Relaxed structures from a DFT study of these cases:
- an inhibitor layer of trimethoxy(propyl)silane (bound by Si(nPr)(OMe)3 + H* → SiC5H13O2* + CH4O) on wurtzite CoO(0001) with 5.7 bridging OH per nm² (a model of cobalt's native oxide)
- a full inhibitor layer of trimethoxy(propyl)silane (bound by Si(nPr)(OMe)3 + H* → SiC5H13O2* + CH4O) on wurtzite CoO(0001) with 5.7 bridging OH per nm² (a model of cobalt's native oxide)

They can include metastable forms and reference structures, such as a clean host or a free molecule. Learned potentials proposed many of the starting structures, and made any amorphous part.

A slab (Co48H16O56), relaxed in r2SCAN+rVV10 with the first 40 atoms held:
120
Lattice="12.7368 0 0 -6.3684 11.0304 0 0 0 27.5" pbc="T T F"
H 1.754 0.906 6
H 8.122 0.905 6.001
H 0.161 3.662 6
H 6.529 3.664 6.001
H -1.429 6.42 6.001
H 4.937 6.42 6
H -3.023 9.176 6.001
H 3.343 9.177 6.001
O 1.616 0.841 6.953
O 7.983 0.842 6.953
O 4.662 0.851 7.036
O 11.029 0.853 7.035
O 0.023 3.599 6.952
O 3.07 3.609 7.035
O 6.391 3.6 6.953
O 9.437 3.61 7.036
O -1.568 6.356 6.953
O 1.477 6.366 7.035
O 4.799 6.357 6.953
O 7.845 6.368 7.035
O -3.161 9.113 6.953
O -0.115 9.124 7.035
O 3.206 9.114 6.953
O 6.253 9.125 7.036
Co -0.131 1.685 7.573
Co 6.237 1.686 7.574
Co -1.722 4.443 7.574
Co 4.645 4.444 7.574
Co -3.314 7.199 7.574
Co 3.053 7.201 7.574
Co -4.906 9.958 7.574
Co 1.461 9.959 7.574
Co 3.227 1.888 7.74
Co 9.595 1.89 7.74
Co 1.635 4.645 7.739
Co 8.002 4.647 7.74
Co 0.044 7.403 7.741
Co 6.411 7.405 7.739
Co -1.549 10.16 7.74
Co 4.818 10.162 7.739
O 6.344 1.783 9.514
O -0.097 1.899 9.517
O 4.739 4.545 9.514
O -1.683 4.657 9.517
O 3.169 7.296 9.516
O -3.208 7.368 9.543
O 1.597 10.058 9.498
O -4.855 10.162 9.512
O 3.224 1.803 9.699
O 9.531 1.894 9.697
O 1.64 4.548 9.698
O 7.916 4.681 9.698
O 0.053 7.304 9.707
O 6.391 7.424 9.705
O -1.571 10.081 9.685
O 4.764 10.18 9.703
Co 7.936 0.856 10.148
Co 1.51 0.979 10.13
Co 6.331 3.624 10.146
Co -0.072 3.739 10.131
Co 4.78 6.395 10.128
Co -3.261 9.233 10.143
Co -1.625 6.482 10.244
Co 3.174 9.135 10.173
Co 9.493 3.742 10.317
Co 0.046 9.174 10.33
Co 4.814 0.883 10.381
Co 11.116 0.992 10.396
Co 3.227 3.635 10.397
Co 1.649 6.388 10.389
Co 7.972 6.52 10.42
Co 6.353 9.274 10.39
O 7.997 0.645 12.045
O 1.395 1.078 12.043
O 6.39 3.43 12.049
O 4.892 6.199 12.028
O -0.175 3.897 12.067
O 3.222 8.932 12.071
O -3.387 9.287 12.055
O -1.55 6.527 12.236
O 0.064 9.169 12.265
O 4.853 0.813 12.367
O 11.072 1.069 12.39
O 3.276 3.54 12.393
O 9.354 3.727 12.358
O 1.753 6.252 12.371
O 7.977 6.575 12.425
O 6.291 9.332 12.384
Co -1.82 4.701 12.474
Co 6.529 1.676 12.849
Co -0.061 2.079 12.832
Co -1.641 9.944 12.845
Co -4.83 10.323 12.834
Co 3.131 1.641 12.877
Co 9.324 1.819 12.909
Co 1.568 4.402 12.913
Co 4.924 4.456 12.857
Co 7.692 4.671 12.894
Co 3.401 7.181 12.873
Co 0.16 7.286 12.943
Co 6.23 7.419 12.873
Co -3.115 7.562 12.915
Co 1.725 9.939 12.921
Co 4.572 10.169 12.871
O 2.521 0.32 14.221
O 0.923 3.076 14.217
O -2.147 8.657 14.234
O 3.163 10.302 14.249
O 7.888 1.965 14.272
O 6.285 4.767 14.276
O 4.798 7.486 14.26
O 0.454 7.829 14.711
H -1.366 8.313 14.714
H 1.474 2.597 14.844
H 6.136 5.532 14.844
H -3.262 10.861 14.81
H 7.758 2.724 14.851
H 4.657 8.225 14.862
H 3.039 11.017 14.882
H 0.791 7.188 15.343

A slab (C15Co48H52O62Si3), relaxed in r2SCAN+rVV10 with the first 40 atoms held:
180
Lattice="12.7368 0 0 -6.3684 11.0304 0 0 0 27.5" pbc="T T F"
H 1.754 0.906 6
H 8.122 0.905 6.001
H 0.161 3.662 6
H 6.529 3.664 6.001
H -1.429 6.42 6.001
H 4.937 6.42 6
H -3.023 9.176 6.001
H 3.343 9.177 6.001
O 1.616 0.841 6.953
O 7.983 0.842 6.953
O 4.662 0.851 7.036
O 11.029 0.853 7.035
O 0.023 3.599 6.952
O 3.07 3.609 7.035
O 6.391 3.6 6.953
O 9.437 3.61 7.036
O -1.568 6.356 6.953
O 1.477 6.366 7.035
O 4.799 6.357 6.953
O 7.845 6.368 7.035
O -3.161 9.113 6.953
O -0.115 9.124 7.035
O 3.206 9.114 6.953
O 6.253 9.125 7.036
Co -0.131 1.685 7.573
Co 6.237 1.686 7.574
Co -1.722 4.443 7.574
Co 4.645 4.444 7.574
Co -3.314 7.199 7.574
Co 3.053 7.201 7.574
Co -4.906 9.958 7.574
Co 1.461 9.959 7.574
Co 3.227 1.888 7.74
Co 9.595 1.89 7.74
Co 1.635 4.645 7.739
Co 8.002 4.647 7.74
Co 0.044 7.403 7.741
Co 6.411 7.405 7.739
Co -1.549 10.16 7.74
Co 4.818 10.162 7.739
O -0.035 1.868 9.528
O 6.395 1.858 9.511
O 4.743 4.53 9.506
O -1.686 4.636 9.521
O 3.146 7.347 9.529
O -3.231 7.376 9.534
O 1.537 10.037 9.533
O -4.886 10.136 9.525
O 3.18 1.767 9.693
O 9.532 1.881 9.682
O 1.604 4.565 9.685
O 7.945 4.657 9.703
O 0.006 7.311 9.705
O 6.353 7.389 9.683
O -1.581 10.08 9.672
O 4.708 10.152 9.7
Co -0.095 3.718 10.147
Co 4.734 6.398 10.098
Co -3.269 9.233 10.14
Co 1.509 0.918 10.247
Co 7.944 0.859 10.158
Co 6.353 3.672 10.21
Co 4.843 0.905 10.279
Co 11.131 0.984 10.347
Co 3.179 3.616 10.298
Co -1.664 6.45 10.25
Co 3.12 9.159 10.264
Co 6.302 9.234 10.347
Co 9.524 3.718 10.381
Co 1.609 6.408 10.356
Co 7.951 6.503 10.383
Co -0.018 9.158 10.389
O 4.865 6.126 11.994
O 8.083 0.636 12.057
O -0.155 3.845 12.064
O -3.321 9.358 12.051
O 1.529 0.929 12.208
O 5.019 0.908 12.204
O 6.475 3.617 12.183
O -1.66 6.475 12.203
O 3.215 9.025 12.223
O 11.157 1.094 12.304
O 3.121 3.501 12.323
O 9.478 3.703 12.34
O 1.733 6.327 12.319
O 6.215 9.2 12.321
Co 4.772 4.306 12.446
O 7.914 6.608 12.363
O -0.109 9.107 12.358
Co 3.271 1.623 12.823
Co 6.64 1.761 12.82
Co 0.031 2.043 12.82
Co -3.172 7.56 12.823
Co 1.598 9.92 12.802
Co -4.892 10.125 12.822
Co -1.68 4.672 12.885
Co 0.035 7.237 12.916
Co 3.391 7.179 12.856
Co 6.176 7.324 12.901
Co 4.65 10.234 12.893
Co 9.436 1.819 12.971
Co 1.492 4.492 12.96
Co 7.903 4.739 12.978
Co -1.726 10.127 13.024
O 0.969 3.059 14.207
O 7.932 2.017 14.259
O 4.746 7.269 14.257
O -2.373 8.551 14.26
O 3.636 0.427 14.352
O 4.11 10.875 14.634
H 7.836 2.898 14.686
O 0.286 6.592 14.703
H 1.547 2.579 14.818
O -1.475 4.636 14.946
O 7.781 4.698 14.875
O 1.664 9.843 14.867
O -4.859 10.013 14.89
H 4.592 7.903 14.975
H -1.978 8.043 14.985
H -0.313 9.303 14.997
H 11.004 2.584 15.081
H 7.5 7.982 15.072
H 6.932 5.008 15.209
C 0.393 9.931 15.536
H 0.055 10.971 15.542
C 10.701 3.493 15.613
H 9.616 3.59 15.63
C 7.266 8.92 15.587
H 6.19 9.085 15.622
Si -3.651 10.972 15.567
Si 3.075 10.302 15.685
Si -0.596 5.829 15.766
H -0.123 0.865 15.95
O 1.912 1.267 16.146
H 2.322 5.251 16.311
H 9.148 5.9 16.333
O 3.709 8.902 16.311
H 1.651 3.655 16.443
O -1.735 6.859 16.394
H 2.106 7.574 16.353
H 8.463 1.275 16.601
H -1.654 3.429 16.633
H -5.081 8.852 16.604
H 0.467 9.556 16.558
C 0.614 1.127 16.716
H -2.433 9.177 16.73
C 1.754 4.595 16.978
C -2.914 6.389 17.044
C 2.897 7.959 17.005
C -2.724 10.2 16.979
H -1.784 10.771 16.992
C 8.958 0.415 17.067
H 0.34 2.083 17.166
C 0.373 5.202 17.233
H 10.911 1.287 17.278
H 3.532 7.129 17.316
H 0.596 0.361 17.499
H -3.418 7.248 17.491
H 1.836 10.975 17.711
H 0.487 6.106 17.85
C 10.134 0.882 17.928
H -0.225 4.525 17.858
H -2.664 5.689 17.851
H 2.449 8.409 17.899
H 3.521 3.931 18.056
C 2.534 4.349 18.263
H 10.585 0.024 18.438
H -4.245 9.672 18.443
C -3.32 10.258 18.39
H 9.298 2.81 18.451
H 2.769 0.258 18.632
H 2.669 5.274 18.831
C 9.733 1.94 18.949
H 2.003 3.645 18.91
H -2.048 8.704 19.206
C -2.339 9.733 19.432
H -1.429 10.338 19.44
H 10.588 2.279 19.539
H 8.982 1.551 19.641
H -2.765 9.754 20.438
